Task: estimate the DD-r2SCAN result for N on O's site next to a vacancy of O in monoclinic HfO2 (P21/c) (on the O site with 4 Hf neighbours at a mean 2.20 Å and the O site with 3 Hf neighbours at a mean 2.08 Å, net spin 1 μB at charge 0 and 0 μB at charge -1, in a metastable form at charge -1) (remark: such values missed their lab check).
Answer: relaxation energy in charge state 0, from the equilibrium geometry of charge state -1 1.06 eV, Huang–Rhys factor for lattice relaxation after the charge-state change -1 → 0, evaluated in charge state 0 34, effective phonon energy ħΩ in charge state 0, along the 0/-1 configuration coordinate 25 meV, relaxation energy in charge state -1, from the equilibrium geometry of charge state 0 0.98 eV, Huang–Rhys factor for lattice relaxation after the charge-state change 0 → -1, evaluated in charge state -1 32 and effective phonon energy ħΩ in charge state -1, along the 0/-1 configuration coordinate 24 meV

Task: estimate the HSE06 result for V(Ga)-N(O) in monoclinic Ga₂O₃ (mean bond lengths 1.84 Å to the 4 O neighbours of the Ga site and 1.87 Å to the 3 Ga neighbours of the O site, net magnetization 1 μB at charge +1 and 2 μB at charge 0, metastable configuration of charge +1) (remark: it has rearranged away from the named sites; the same atoms are lower as another defect; one charge is never the lowest (negative U); from an extrapolated curve; such values missed their lab check).
Answer: relaxation energy in charge state 0, from the equilibrium geometry of charge state +1 3.99 eV

Task: estimate the r2SCAN result for Sc(Si)-O(C) in 4H-SiC (hk pair with h on the C sublattice and k on the Si sublattice, net magnetic moment 1 μB when the charge is 0 and 0 μB when it is -1) (remark: such values missed their lab check).
Answer: relaxation energy in charge state 0, from the equilibrium geometry of charge state -1 0.61 eV, Huang–Rhys factor for lattice relaxation after the charge-state change -1 → 0, evaluated in charge state 0 15, effective phonon energy ħΩ in charge state 0, along the 0/-1 configuration coordinate 37 meV, relaxation energy in charge state -1, from the equilibrium geometry of charge state 0 0.48 eV, Huang–Rhys factor for lattice relaxation after the charge-state change 0 → -1, evaluated in charge state -1 9.6 and effective phonon energy ħΩ in charge state -1, along the 0/-1 configuration coordinate 44 meV